formula  space group  system  functional  remark  result
FeN4Ru  P21212  -  HSE06  -  density of states within about 0.4 eV of the Fermi level 0.175 states/eV per atom
Ag3In  I4/mmm  -1.6% [001] uniaxial strain  mBEEF  -  density of states within about 0.2 eV of the Fermi level 0.269 states/eV per atom; mean Fermi velocity 13.80 10⁵ m/s; energy relative to the unstrained cell 0.537 meV/atom; uniaxial stress, positive in tension -0.493 GPa
CSi2Sn9  P3m1  -  LAK  doubtful: it includes the strain energy of another functional's geometry  formation energy 0.5 eV/atom
C6H16ClIN2Zn  C2/c  at 3 GPa  r2SCAN+D3(BJ)  -  lattice constant a 21.50 Å; lattice constant b 6.822 Å; lattice constant c 14.10 Å; density 2.361 g/cm³; mean distance to the nearest neighbour 1.245 Å; shortest distance from Zn to its first shell of neighbours 2.053 Å